Task: estimate the PBE0@PBE result for K₂WO₄ (C2/m, #12) (+1.6% biaxial strain in the (001) plane, other dimensions held).
Answer: calculated direct gap E_g,dir 7.104 eV

Q: What does GW (G₀W₀@PBE) give for 2H delafossite CuAlO₂?
A: The calculated direct gap E_g,dir is 3.015 eV.

Task: estimate the DFT (LDA) result for MoTe₂ (Pa-3, #205) (at 1.5 GPa).
Answer: total magnetic moment per atom 0.6 μB/atom

Q: What does MACE-MPA-0 (machine-learned potential) give for HgZn₄S₃Se₂ (R3m, #160)?
A: The volume per atom is 23 Å^3/atom.

Task: estimate the HSE06@PBE result for AuAlS₃ (Cc, #9).
Answer: calculated band gap 1.0 eV

Task: estimate the revPBE result for SrCoCO₂ (P4/mmm, #123) (remark: doubtful: it includes the strain energy of another functional's geometry).
Answer: formation energy -0.5 eV/atom

Q: What does SevenNet-l3i5 (machine-learned potential) give for hexagonal-diamond Ge (P6₃/mmc, #194)?
A: The lowest Γ-point phonon frequency excluding acoustic modes (imaginary reported as negative) is 65.69 cm-1.

In experiments on La2O3 (P-3m1), the band gap is 6.0 eV (approximate).
Q: What does DFT-PBE give for hexagonal La₂O₃ (P-3m1, #164)?
A: The calculated band gap is 3.8 eV.